Q: What does rev-vdW-DF2//r2SCAN+rVV10 give for the reaction Ru(chd)(CO)3 → C9H7O3Ru* + H* (by C-H scission; Ru(chd)(CO)3 = tricarbonyl(1,3-cyclohexadiene)ruthenium) at a full inhibitor layer of trimethoxy(propyl)silane (bound by Si(nPr)(OMe)3 → SiC6H15O3* + ½ H2; 1.9 per nm²) on bare Ru(0001) surface (A = 1.57 nm² per cell) (remark: not checked against measurements; an unconfirmed saddle; the inhibitors move aside, over an unknown barrier)?
A: The apparent barrier (transition state vs. separated reactants) is 1.11 eV, the surface reaction barrier starting from the adsorbed state is 1.69 eV and the transition-state energy difference between the inhibited and uninhibited surfaces (inhibited − uninhibited, each at its best site) is 3.51 eV.

Task: estimate the ωB97M-V//r2SCAN+rVV10 result for the reaction O-H* + Ru(tmm)(CO)3 → O-Ru(CO)3(tmm·H)* (Ru(tmm)(CO)3 = tricarbonyl(trimethylenemethane)ruthenium) at a full inhibitor layer of trimethoxy(phenyl)silane (bound by SiPh(OMe)3 + H* → SiC8H11O2* + CH4O; 2.1 per nm²) on a-SiO₂ slab with 4.1 surface OH per nm² (A = 1.45 nm² per cell) (remark: not checked against measurements; one patch of a glass that a learned potential made; the slab has a lower form).
Answer: apparent barrier (transition state vs. separated reactants) 0.83 eV, surface reaction barrier starting from the adsorbed state 1.57 eV, transition-state energy difference between the inhibited and uninhibited surfaces (inhibited − uninhibited, each at its best site) 0.70 eV and reaction energy to the adsorbed products, relative to the separated reactants -0.20 eV

Q: What does r2SCAN+rVV10 give for the reaction MoCl5 → MoCl4* + Cl* at a full inhibitor layer of HCOOH (bound by HCOOH → CHO2* + ½ H2; 7.4 per nm²) on bare W(110) (1.48 nm² cell) (remark: not checked against measurements; from a constrained structure, not a true saddle; the inhibitors move aside, over an unknown barrier; the top may be a constrained point on the way into the layer)?
A: The apparent barrier (transition state vs. separated reactants) is -0.88 eV and the transition-state energy difference between the inhibited and uninhibited surfaces (inhibited − uninhibited, each at its best site) is 5.88 eV.

Q: What does r2SCAN+rVV10 give for the reaction [CHO2]* + Mo(CO)6 → [CHO2]Mo(CO)5* + CO at a full inhibitor layer of HCOOH (bound by HCOOH + OH* → CHO2* + H2O; 4.5 per nm²), less one molecule per cell, on a-Al₂O₃ slab with 7.2 surface OH per nm² (A = 1.11 nm² per cell) (remark: not checked against measurements; an unconfirmed saddle; one patch of a glass that a learned potential made; the slab has a lower form)?
A: The apparent barrier (transition state vs. separated reactants) is 0.65 eV and the surface reaction barrier starting from the adsorbed state is 1.33 eV.

Q: What does rev-vdW-DF2//r2SCAN+rVV10 give for the reaction Mo(CO)6 → Mo(CO)5* + CO at a full inhibitor layer of pivalic acid (bound by tBuCOOH + NH2* → C5H9O2* + NH3; 3.4 per nm²) on amorphous Si3N4 with 4.3 NH2 and 4.3 NH per nm² (1.16 nm² cell) (remark: not checked against measurements; from a constrained structure, not a true saddle; its edge-sharing tetrahedra may be unusually reactive; one patch of a glass that a learned potential made; the slab has a lower form)?
A: The apparent barrier (transition state vs. separated reactants) is 5.84 eV, the surface reaction barrier starting from the adsorbed state is 6.15 eV and the transition-state energy difference between the inhibited and uninhibited surfaces (inhibited − uninhibited, each at its best site) is 5.18 eV.

Task: estimate the rev-vdW-DF2//r2SCAN+rVV10 result for the reaction [C2F3O2]* + HfCl4 → Cl* + [C2F3O2]HfCl3* at a full inhibitor layer of CF3COOH (bound by CF3COOH → C2O2F3* + ½ H2; 6.1 per nm²) on bare Cu(111) surface (A = 1.48 nm² per cell) (remark: not checked against measurements; the top may be a constrained point on the way into the layer).
Answer: apparent barrier (transition state vs. separated reactants) 1.61 eV

Task: estimate the ωB97M-V//r2SCAN+rVV10 result for the reaction [C2H3O2]* + Ru(tmm)(CO)3 → [C2H3O2]Ru(tmm)(CO)2* + CO (Ru(tmm)(CO)3 = tricarbonyl(trimethylenemethane)ruthenium) at a full inhibitor layer of acetic acid (bound by AcOH + OH* → C2H3O2* + H2O; 4.5 per nm²), less one molecule per cell, on hydroxylated monoclinic ZrO₂(-111) with 4.5 bridging OH nm⁻² (A = 1.33 nm² per cell) (remark: not checked against measurements; an unconfirmed saddle).
Answer: apparent barrier (transition state vs. separated reactants) 0.85 eV and surface reaction barrier starting from the adsorbed state 1.86 eV

Q: What does optB88-vdW//r2SCAN+rVV10 give for the reaction Mo(cht)(CO)3 → C10H7MoO3* + H* (by C-H scission, on the surface's metal atoms; Mo(cht)(CO)3 = tricarbonyl(cycloheptatriene)molybdenum) at a full inhibitor layer of acetic acid (bound by AcOH → C2H3O2* + ½ H2; 5.6 per nm²), less one molecule per cell, on clean (100)-oriented TiN surface (A = 1.78 nm² per cell) (remark: not checked against measurements)?
A: The apparent barrier (transition state vs. separated reactants) is 1.19 eV, the surface reaction barrier starting from the adsorbed state is 2.44 eV, the transition-state energy difference between the inhibited and uninhibited surfaces (inhibited − uninhibited, each at its best site) is 1.64 eV and the reaction energy to the adsorbed products, relative to the separated reactants is 1.14 eV.

Task: estimate the PBE0-D3(BJ) on r2SCAN+rVV10 geometries result for the reaction Si-O + HCl → Si-Cl + H-O of one molecule with one Si-O bond in amorphous organosilicate dielectric (SiCOH) averaging 0.33 methyl groups per silicon atom (simulated as Si₃₀C₁₀O₅₅H₃₀) (for one 1.65 Å Si–O bond selected for low transition-state energy, attacked Si coordinated by 3 O and 1 C, leaving O by 2 Si, Si–O–Si angle 122°) (remark: barely checked against measurements; the glass is a bond-switching model; probably about 0.2 eV too low, to judge by coupled cluster on molecules).
Answer: ETS (vs. free gas + empty glass) 0.82 eV and activation barrier ΔE‡ referenced to the molecule's most stable precursor state at the bond 1.23 eV

Task: estimate the r2SCAN+rVV10 result for the reaction Hf(NEtMe)4 → HfC12H32N4(H)* (in which the surface's O-H bond parts, with what it took from the surface in brackets; Hf(NEtMe)4 = tetrakis(ethylmethylamido)hafnium) at a full inhibitor layer of acetylacetone (enol) (bound by Hacac + OH* → C5H7O2* + H2O; 3.3 per nm²) on a-HfO₂ slab with 6.7 surface OH per nm² (A = 1.19 nm² per cell) (remark: not checked against measurements; one patch of a glass that a learned potential made).
Answer: apparent barrier (transition state vs. separated reactants) 0.60 eV and transition-state energy difference between the inhibited and uninhibited surfaces (inhibited − uninhibited, each at its best site) 2.22 eV

Q: What does rev-vdW-DF2//r2SCAN+rVV10 give for the reaction BuSH → SBu* + H* (by S-H scission; BuSH = butanethiol) on wurtzite CoO(0001) with 5.7 bridging OH per nm² (a model of native cobalt oxide) (A = 1.40 nm² per cell) (remark: r2SCAN+rVV10 missed its lab check on barriers; a lower path may exist; an unconfirmed saddle; this method nearly closes the oxide's gap)?
A: The apparent barrier (transition state vs. separated reactants) is -0.75 eV.

Q: What does PBE0-D3(BJ) on r2SCAN+rVV10 geometries give for the reaction Si-H + HF → Si-F + H2 of one molecule with one Si-H bond in amorphous Si₄₀C₄₄H₆₀ (SiC:H, [H] = 42 at.%) (one representative bond, length 1.49 Å, reacting Si center with 2 H and 2 C neighbors, departing H with 1 Si) (remark: barely checked against measurements; the glass is a bond-switching model; probably about 0.2 eV too low, to judge by coupled cluster on molecules)?
A: The ETS (vs. free gas + empty glass) is 1.44 eV and the activation barrier ΔE‡ referenced to the molecule's most stable precursor state at the bond is 1.76 eV.